At the rev-vdW-DF2 level, the elementary step Ir(CH2CHCH2)(CO)3* + H* ⟶ Ir(CO)3* + CH3CHCH2* on H-precovered Ir(211) at 5.5 H per nm² (A = 1.82 nm²) (remark: this method missed its lab check on clean surfaces' barriers; an adsorbed state may be short-lived; it may split as it lands; only an estimate, as no saddle converged) shows an activation barrier from the separately adsorbed reactants of 0.58 eV.
According to PBEsol on HSE06 geometries, Tc on Al's site in alpha-Al2O3 (space group R-3c) (charge +1, spin 3/2, about C3 symmetry, nucleus: O with 3 Al at 1.86 to 2.01 Å and 1 Tc at 1.96 Å, 1.96 Å from the atom with the most spin, mean of 3 alike) (remark: the sign means little, as η is near 1) has a quadrupole coupling eQVzz/h of ¹⁷O of 2.40 MHz.
According to LAK on r2SCAN geometries, vanadium-doped P6₃mc ZnO with 1.39% substitution on the zinc sublattice (5.9×10²⁰ dopant atoms/cm³) (regularly spaced neutral dopants, constrained to the pristine r2SCAN cell, no SO coupling) (remark: the same calculation in HSE06 missed its lab check) has a calculated change in the band gap (undoped host with as many electrons in jellium) of -0.004 eV, a rise of the absorption edge (undoped host with as many electrons in jellium) of 0.920 eV, an optical effective mass (undoped host with as many electrons in jellium) of 0.398 m_e and a unscreened plasma energy (undoped host with as many electrons in jellium) of 1.43 eV.
According to ωB97X-D3(BJ), the transition state of the gas-phase addition W((CH3)3CN)2(N(CH3)2)2 + CH3OH → W((CH3)3CNH)((CH3)3CN)(N(CH3)2)2(CH3O) (reaction path with 2S+1 = 1) has a magnitude of the imaginary frequency of 1267 cm-1 and a total Hirshfeld charge on the first reactant's atoms of 0.12 e.
According to r2SCAN with semicore states, an O atom (bonded to 2 In and 2 Zn at 1.95 to 2.39 Å) in amorphous In-Ga-Zn oxide (In:Ga:Zn = 3:1:1) (defect-free, quenched sample 8) (remark: such values missed their lab check; a learned potential made the glass; the sign means little, as η is near 1) has a quadrupole coupling C_Q of ¹⁷O of 3.47 MHz.
According to HSE06 ΔSCF on r2SCAN+rVV10 geometries, an F atom (in C5HF6O2; bonded to C; one of 6 alike) of reacted hexafluoroacetylacetone (enol) (split into C5HF6O2 (on Sn) and H (on O)) on bare rutile-phase SnO2 (110) substrate (surface coverage 0.78 nm⁻²) (remark: its lab check passed, but had no case like this; other products may be lower) has a core-level F 1s binding energy (from the vacuum level of the adsorbate-free surface, calibrated to one measured line) of 693.86 eV.
According to harmonic transition-state theory on RPBE//rev-vdW-DF2, the reaction SiF2CH3* → SiFCH3* + F* on Co/Si-terminated CoSi2(110) has a log10 of the forward rate constant in s⁻¹ (200 °C) of 7.9, a log10 of the forward rate constant in s⁻¹ (300 °C) of 8.8, a log10 of the forward rate constant in s⁻¹ (400 °C) of 9.4 and a log10 of the backward rate constant in s⁻¹ (300 °C, per site at unit coverages) of 11.0.
At the HSE06 on r2SCAN geometries level, a Ga atom (neighbours O at 1.83, 1.85 and 1.95 Å; H at 1.52 Å; nearest metal Ga at 2.72 Å; 1.52 Å from the defect) at an O vacancy holding two H (charge 0; as two H on metals; the missing O was bonded to 3 Ga; nearest metals Ga at 1.8 Å, Ga at 2.1 Å, Ga at 2.2 Å, Zn at 3.4 Å and Ga at 3.5 Å) in a-GaZnO (Ga:Zn = 2:1) (remark: such values missed their lab check; a learned potential made the glass) shows a quadrupole coupling C_Q of ⁷¹Ga of -35.0 MHz and a field-gradient asymmetry η of 0.84.
At the r2SCAN + T-matrix and Boltzmann transport level, Pd on Mg's site in MgO (space group Fm-3m) (charge +2, no free-carrier scattering, 1e20 defects/cm³) (remark: this method missed its lab check on dopants that give free carriers; the defect's scattering is probably a little low) shows a lattice thermal conductivity at 300 K (with only the defect's force-constant change) of 47.8 W/(m K).
At the r²SCAN level, a complex of a fluorine dopant on an oxygen site and a fluorine dopant on an oxygen site in cubic yttrium oxide (space group Ia-3) (defect charge of 0) shows a Bader charge of Y (one atom 1.7 Å from the defect's centre) of 2.00 e, a Bader charge of Y (one atom 2.6 Å from the defect's centre) of 2.12 e, a Bader charge of O (mean over 2 atoms 2.7 Å from the defect's centre) of -1.47 e, a Bader charge of Y (one atom 2.8 Å from the defect's centre) of 2.23 e, a Bader charge of O (one atom 2.9 Å from the defect's centre) of -1.46 e and a Bader charge of Y (one atom 3.2 Å from the defect's centre) of 2.04 e.
At the r²SCAN level, cubic SrTiO3 (Pm-3m) with Cl/(Cl+O) = 2.08% (1.0×10²¹ cm⁻³) (periodic array of neutral dopants, at the undoped r2SCAN lattice, site symmetry 4/mmm) (remark: not checked against measurements; forms that distort the whole host were lower) shows a mean nearest-neighbor distance of Cl of 2.282 Å, a displacement of Cl from the lattice site of 0.00 Å and a mean nearest-neighbor distance of the replaced atom in the undoped host of 1.953 Å.
According to G0W0@ωB97X-D3(BJ)//ωB97X-D3(BJ), gaseous Ni(vtms)(CO)3 (name: tricarbonyl(vinyltrimethylsilane)nickel) (remark: not checked against measurements) has a binding energy of occupied level 13 (counted from the highest, with levels of like energy grouped) of 15.2 eV, a binding energy of occupied level 14 (counted from the highest, with levels of like energy grouped) of 15.8 eV, a binding energy of occupied level 15 (counted from the highest, with levels of like energy grouped) of 15.8 eV, a binding energy of occupied level 16 (counted from the highest, with levels of like energy grouped) of 16.2 eV, a binding energy of occupied level 17 (counted from the highest, with levels of like energy grouped) of 16.4 eV and a binding energy of occupied level 18 (counted from the highest, with levels of like energy grouped) of 18.8 eV.
At the DD-PBE0 on HSE06 geometries level, a manganese dopant on a titanium site in rutile titanium dioxide (charge +1, spin 2, about C1 symmetry, nucleus: Ti with 6 O at 1.81 to 2.19 Å, 3.82 Å from the atom with the most spin, mean of 2 alike) (remark: a lower, rearranged state exists) shows a net spin on the atom (in its Voronoi cell) of -0.014 electrons.
According to LAK on r2SCAN+rVV10 geometries, 2H-WSe2 (P63/mmc) with Ru on 4.17% of the W sites (6.7×10²⁰ cm⁻³) (bulk layered crystal, periodic array of neutral dopants, at the undoped r2SCAN+rVV10 lattice, site symmetry mm2, no spin-orbit coupling) (remark: not checked against measurements; another form is close in energy, and other methods may prefer it; one dopant per cell can't show mixed charge states) has a number of free carriers per dopant in the host's bands of 0.00.
According to harmonic transition-state theory on r2SCAN+rVV10//rev-vdW-DF2, the reaction Rh(CH2CHCHCH2)(Cp)* → Rh(CH2CHCCH2)(Cp)* + H* on Rh(211) precovered with 7.3 CO per nm² (A = 1.78 nm²) (remark: the same calculation in rev-vdW-DF2 missed its lab check on clean surfaces' barriers; the slab's lower magnetic state isn't used; may be too fast, as any rise to the separated fragments isn't counted) has a log10 of the forward rate constant in s⁻¹ (200 °C) of 5.1, a log10 of the forward rate constant in s⁻¹ (300 °C) of 6.5, a log10 of the forward rate constant in s⁻¹ (400 °C) of 7.5 and a log10 of the reaction probability per collision from the gas (300 °C, if the layer doesn't block it) of 0.0.
At the B3LYP-D4/C-PCM level, the second intermediate in the aqueous cleavage of the Si-O bond of Si(OH)3-OGe(OH)3 (a cluster model of SiGe's oxide) by HF with H3PO4 (3 further explicit waters, etchant at 1 mol/L, its parts already together, associative path; at this point: adduct) shows a Si-O distance (bond to the leaving group) of 1.923 Å, a Si-F distance (new bond) of 1.677 Å and an angle between the new bond and the bond to the leaving group of 179 degrees.
At the LAK on r2SCAN geometries level, an O atom (neighbours Ga at 1.81 Å (which has 4 O), Zn at 1.83 Å (3 O), Zn at 1.96 Å (4 O); 2.87 Å from the defect) at an O vacancy (charge +2; the missing O was bonded to 1 In, 1 Ga and 1 Zn; nearest metals Zn at 2.4 Å, Ga at 2.8 Å, In at 2.9 Å, Ga at 3.1 Å and Ga at 3.2 Å) in a-InGaZnO (In:Ga:Zn = 1:2:1) (remark: such values missed their lab check; a learned potential made the glass) shows a quadrupole coupling C_Q of ¹⁷O of 5.36 MHz and a field-gradient asymmetry η of 0.27.
According to binary-encounter-Bethe (BEB) theory on G0W0 levels//ωB97X-D3(BJ), gaseous NbCl4(OiPr) (name: tetrachloro(isopropoxo)niobium) (remark: not checked against measurements) has a total electron-impact ionization cross section at 12 eV of 0.456 Å², a total electron-impact ionization cross section at 15 eV of 3.62 Å², a total electron-impact ionization cross section at 20 eV of 10.3 Å², a total electron-impact ionization cross section at 30 eV of 19.5 Å², a total electron-impact ionization cross section at 50 eV of 26.8 Å² and a total electron-impact ionization cross section at 70 eV of 28.2 Å².
According to r2SCAN+rVV10, a neutral C atom on P's site in clean InP (110) facet (surface supercell of 1.47 nm²) has a mean length of the C atom's bonds to the host (in the top atomic layer) of 2.18 Å, a mean length of the C atom's bonds to the host (in the second atomic layer) of 2.21 Å, a mean length of the C atom's bonds to the host (in the third atomic layer) of 2.22 Å, a mean length of the C atom's bonds to the host (in the fourth atomic layer) of 2.21 Å and a mean length of the C atom's bonds to the host (in the sixth atomic layer) of 2.21 Å.
At the rev-vdW-DF2 level, atomic C on the ferromagnetic Ni(111) surface (2.1 C atoms/nm², most stable site) shows a vibrational frequency of C in the fixed host (lowest of three modes) of 533 cm⁻¹, a vibrational frequency of C in the fixed host (middle of three modes) of 537 cm⁻¹ and a vibrational frequency of C in the fixed host (highest of three modes) of 570 cm⁻¹.
According to r2SCAN+rVV10, the ligand transfer F* + SiF3Cl → Cl* + SiF4, which hands Cl to a top Zn atom (originally bonded to 4 F and 1 O) on fluorinated wurtzite ZnO(10-10), with 11.9 F per nm² (1.34 nm² cell) (remark: not checked against measurements; other bonds change too; the product has a lower form; the surface is metastable, as it has a lower form) has a reaction energy (from the separated reactants to the separated products) of -0.44 eV and a desorption energy of the gaseous product of 0.61 eV.
At the r2SCAN+rVV10 level, In(CH3)3 adsorbate on the bare Ag(111) surface (adsorbed as the whole molecule, 0.87 per square nanometre) shows a net Bader charge on the adsorbate of -0.13 e and a work function change on adsorption of -0.06 eV.
According to BEEF-vdW on rev-vdW-DF2 geometries, an ordered monolayer of the alcohol C12H26O (R-OH → RO* + H*, R = dodecyl, H* on a surface anion) on unpassivated (010) face of β-Ga2O3 (molecular coverage 1.46 nm⁻², 1 per periodic cell) (remark: this kind of calculation missed its lab check; such changes were mostly too negative; includes a rearrangement of the surface) has a change in work function on coating (the step in the vacuum level, with no band bending) of -0.10 eV.
According to r2SCAN with HSE06 band edges + a polaron self-interaction correction, a hafnium dopant on an aluminum site in GaAl3P4 (space group P-43m) (alloy with ordered site occupancies, growth conditions best suited to forming the defect, μ_Hf − μ_Hf(elemental) = -1.82 eV, μ_Al − μ_Al(elemental) = -0.44 eV) (remark: not checked against measurements) has a formation energy with Fermi level at valence band top (charge 0) of 2.66 eV.
According to r2SCAN+rVV10, a titanium interstitial in Ge4SeS3 (space group P-1) (alloy with ordered site occupancies) (remark: this charge state isn't settled) has a distance from the Ti atom to its nearest neighbour, S (charge +4) of 2.33 Å, a distance from the Ti atom to its nearest neighbour, S (charge +3) of 2.34 Å, a distance from the Ti atom to its nearest neighbour, S (charge +1) of 2.36 Å, a distance from the Ti atom to its nearest neighbour, S (charge -1) of 2.47 Å and a distance from the Ti atom to its nearest neighbour, S (charge -2) of 2.51 Å.
According to optB88-vdW//rev-vdW-DF2, the reaction CH3OH* → CH2OH* + H* on Mo(321) precovered with 7.2 Cl per nm² (1.11 nm² cell) (remark: not checked against measurements) has a reaction energy (each species adsorbed separately) of 0.22 eV.
According to r²SCAN, a complex of a silicon dopant on an indium site and a gallium dopant on an indium site in c-indium oxide (charge +1, C1 symmetry, local vibrational mode: the 2nd highest of 4 found about its light atoms, mainly a stretch of O-Si) has a share of the mode's kinetic energy (on an O 1.70 Å from the defect's Si, the highest in share of 3 such) of 0.53, a share of the mode's kinetic energy (on the defect's Si) of 0.31, a share of the mode's kinetic energy (on an O 1.70 Å from the defect's Si, the 2nd highest in share of 3 such) of 0.05, a share of the mode's kinetic energy (on an O 1.70 Å from the defect's Si, the 3rd highest in share of 3 such) of 0.02 and an angle of the motion from a ⟨110⟩ direction (for the defect's Si) of 22 degrees.
At the one-shot HSE06 on r2SCAN+rVV10 orbitals and geometries level, an isolated slab with 6 metal-atom layers built from bulk ferroelectric Pca21 HfO2 in the (010) orientation (polar axis: c, adsorbed HF: 2 per face, cell area: 26 Å²) (remark: not checked against measurements; the bare film is only metastable) shows an energy change from the bare film (per HF taken up, negative if favorable) of -2.280 eV.
According to GGA-PBEsol, the band of the antisymmetric N-C stretch of CH3 bonded to N (mixed with the rock of CH3 bonded to N; the higher in wavenumber of 2 such; 2 modes per cell) at the reacting site after the step Hf(NMe2)4 → Hf(NMe2)3* + NMe2* on Ru(0001) covered by a quarter monolayer of hcp-hollow O in a (2×2) structure (simulation cell of 1.0 nm²) (remark: such values missed their lab check in r2SCAN+rVV10; the product may have lower forms) has a harmonic wavenumber (intensity-weighted mean) of 1159 cm-1.
According to r2SCAN ΔSCF, Ag on Cd's site in zinc-blende CdTe (space group F-43m) (charge -1, atom: Cd with 4 Te at 2.80 to 2.85 Å, 4.6 Å from the defect) (remark: such values missed their lab check, which had only other elements) has a core-level Cd 3d binding-energy shift (relative to the perfect crystal) of -0.31 eV, an initial-state part of the Cd 3d shift (relative to the perfect crystal) of -0.31 eV and a final-state (screening) part of the Cd 3d shift (relative to the perfect crystal) of 0.00 eV.
At the r2SCAN+rVV10 level, a gain peak (mostly the antisymmetric deformation of CH3 bonded to Si) in the infrared difference spectrum (after less before, reacting groups only, field normal to the surface, 20 cm-1 line width) of the step O-H* + SiMe3(NMe2) → O-SiMe3* + HNMe2 on hydroxylated α-quartz SiO2(10-10) with 7.6 vicinal Si–OH per nm² (simulation cell of 1.3 nm²) (remark: not checked against measurements; the product may have lower forms) shows an infrared intensity gained (per cell, as that of one line of the same height) of 8.5 km/mol.
According to HSE06-D3(BJ) on r2SCAN+rVV10 geometries, a bilayer of GaSe-type GaInS2 (S-Ga-In-S from the bottom) on GaSe in AbbA CaaC stacking (sites lettered from the bottom, anions in capitals, strained to a common lattice) (remark: not checked against measurements) has an electrostatic potential step (vacuum above minus below) of -404.8 mV.